Calculated properties

PBEsol gives Ba2MgBi2 (space group Cmc21) (-0.8% uniaxial strain along [010]) a harmonic mean of the directional hole effective masses of 0.193 mₑ, a strain-induced change in total energy of 0.299 meV/atom and an applied uniaxial stress (σ > 0 for tension) of -0.268 GPa.